DFT results

Crystal & Symmetry & System & Functional & Remark & Result & expt. \\
\hline
InNbC₂ & #186 & - & MACE-MPA-0+D3(BJ) (machine-learned potential) & - & softest optical mode frequency at q = 0 (negative if unstable) 41.77 cm⁻¹ & - \\
In₃GaP₄ & #160 & - & r²SCAN & doubtful: it includes the strain energy of another functional's geometry & E_f -0.37 eV per atom & - \\
A15 triniobium aluminide & #223 & ε_[110] = +1%, uniaxial & GGA-PBE & doubtful: the cells may differ in a second way, such as a distortion that only some of them made, so their differences needn't come from the stated change & ρ_calc 7.250 g cm⁻³; average distance from each atom to its closest neighbor 2.665 angstrom; shortest Nb nearest-neighbour distance 2.591 angstrom; maximum first-shell bond length around niobium 3.246 angstrom; mean transverse strain ε_trans -0.492 % & unstrained Nb3Al (Pm-3n): density 7.272 g/cm³ (X-ray) \\
WMo₃S₅Se₃ & #8 & (100)-plane biaxial strain: +1.5% & PBE+D3(BJ) & - & E(ε) − E(0) 6.477 meV atom⁻¹; ⟨σ_∥⟩ (tension positive) 3.706 GPa & - \\